Calculated properties

Compound; Space group; Theory; Remark; Formation energy [eV/atom]
BaAgO2; P4/mmm; r²SCAN; -; -1.62
ScHfCuZn; #99; PET-OMAD-S (machine-learned potential); -; -0.24
CoAg2Cu; #123; HSE06; -; 0.12
Mg4Te3Se; #25; LAK; -; -1.07
Pb2BiInS5; #36; GAM; doubtful: it relaxed to a cell whose proportions differ from the given one's by over 8%; -0.39
ScNb3Zr2; #189; PBEsol; -; 0.23
Ba2Pt3; #166; LDA; -; -0.64
Rh2ZnGe; #225; rev-vdW-DF2; -; -0.48